| compound | space group | method | magnetic moment per atom [μB per atom] |
|---|---|---|---|
| Co<sub>2</sub>PbSnTa<sub>2</sub>W<sub>2</sub> | I4/mmm, no. 139 | r²SCAN | 0.0 |